First-principles data

Calculations on the reaction SiH3* → SiH2* + H* (decomposition of an adsorbed fragment; the group's H moves to a surface Ga atom that is two bonds from its site, and its Si atom bonds to a surface P atom that is three or more bonds from its site) at two bonded surface atoms (Ga-SiH3 and P-H) on (110)-oriented GaP surface, otherwise free of adsorbates (A_cell = 1.25 nm²) with r2SCAN+rVV10 yield a saddle-point distance R(H···Ga) of the bond formed in the reaction of 1.76 Å, a saddle-point distance R(Si···P) of the bond formed in the reaction of 2.75 Å, a TS bond length of the scissile Si-H bond of 1.86 Å and a transition-state ν_imag (lower bound) of 352 cm^-1.